[r2SCAN-L] Al3CuY3Ge2(10-10) slab (space group P-62m), 18.1 Å thin film: density of states within about 0.2 eV of the Fermi level = 0.406 states/eV per atom
[LDA] ordered Ba2.5Ca0.5Mg2(101) slab (space group P4/mmm), 4.2 Å thin film: density of states within about 0.2 eV of the Fermi level = 1.184 states/eV per atom
[r2SCAN+SOC] MoW4Ta3(110) slab (space group P4/mmm), 4.5 Å thin film: density of states within about 0.2 eV of the Fermi level = 1.300 states/eV per atom
[r2SCAN+SOC] MoNb2Hf(110) slab (space group P4/mmm), 9.1 Å thin film: density of states within about 0.2 eV of the Fermi level = 0.898 states/eV per atom
[LDA] Ca7Ba2(10-10) slab (space group P-31m), 11.9 Å thin film: density of states within about 0.2 eV of the Fermi level = 1.669 states/eV per atom
[HSE06] SnZrScC(11-20) slab (space group P6_3mc), 8.3 Å thin film: density of states within about 0.2 eV of the Fermi level = 0.406 states/eV per atom
[PBEsol] Ga2Sc6N(111) slab (space group Fm-3m), 20.1 Å thin film: density of states within about 0.2 eV of the Fermi level = 0.941 states/eV per atom
[HSE06] GeSiC(010) slab (space group Cm), 8.3 Å thin film (remark: doubtful: the cell may not be fully relaxed): density of states within about 0.2 eV of the Fermi level = 0.254 states/eV per atom
[PBEsol] GaInAuCa(100) slab (space group C2/m), 10.4 Å thin film (remark: doubtful): density of states within about 0.2 eV of the Fermi level = 0.380 states/eV per atom
[PBEsol] GdPt2Ge2 (space group P4/nmm): density of states within about 0.2 eV of the Fermi level = 0.617 states/eV per atom, spin polarisation near the Fermi level = -18.78 %, largest spin moment on one atom = 6.994 μB
[r2SCAN] ZnAgPdBa, slab cut parallel to the (11-20) plane, thickness ~9 Å, Mg replacing the outermost Ag atoms (remark: doubtful): density of states within about 0.2 eV of the Fermi level = 0.482 states/eV per atom
[optPBE-vdW] Ti4SiC2Sb(11-20) slab (space group P-6m2), 4.7 Å thin film: density of states within about 0.2 eV of the Fermi level = 0.666 states/eV per atom
[HISS] GaLa6Sb2, slab cut parallel to the (10-10) plane, film thickness ~15 Å, plane indexed on the ordered lattice, Y replacing the outermost La atoms: density of states within about 0.2 eV of the Fermi level = 1.035 states/eV per atom
[HISS] Ca2Cu3Ga (space group P63/mmc), (10-10) surface, 9.2 Å film: density of states within about 0.2 eV of the Fermi level = 0.383 states/eV per atom
[r2SCAN+SOC] RuRh4 (space group R-3m), (10-11) surface, 6.9 Å film: density of states within about 0.2 eV of the Fermi level = 1.392 states/eV per atom
[HSE06] GaIn2AgSc4(10-10) slab (space group R-3m), 4.2 Å thin film: density of states within about 0.2 eV of the Fermi level = 0.636 states/eV per atom
[LDA] Os2PuSi2(100) slab (space group I4/mmm), 8.2 Å thin film: density of states within about 0.2 eV of the Fermi level = 2.213 states/eV per atom, spin polarisation near the Fermi level = 69.99 %, largest spin moment on one atom = 4.885 μB
[PBEsol] Y4AsTe3 (space group I4/mmm): density of states within about 0.2 eV of the Fermi level = 0.424 states/eV per atom, shear modulus (Hill average) = 33.35 GPa, Young's modulus (Hill average) = 86.38 GPa, elastic constant C11 = 186.3 GPa, elastic constant C12 = 14.93 GPa, elastic constant C13 = 19.09 GPa
[LDA] VNiGa (space group P63/mmc): density of states within about 0.2 eV of the Fermi level = 1.031 states/eV per atom
[HSE06] ZnNiIrSr, slab cut parallel to the (11-20) plane, thickness ~8 Å, Pt replacing the outermost Ir atoms: density of states within about 0.2 eV of the Fermi level = 0.291 states/eV per atom
[PBEsol] Cu2Pd2Ba3(010) slab (space group C2/m), 6.6 Å thin film: density of states within about 0.2 eV of the Fermi level = 0.641 states/eV per atom
[optB88-vdW] Al2Co3Mo3(10-10) slab (space group R32), 10.0 Å thin film: density of states within about 0.2 eV of the Fermi level = 0.997 states/eV per atom
[HSE06] Sn4CuCo2 (space group R-3m): density of states within about 0.2 eV of the Fermi level = 0.383 states/eV per atom
[HSE06] CoTeS (space group P3m1), 2D slab, thickness 1 layer: density of states within about 0.2 eV of the Fermi level = 0.266 states/eV per atom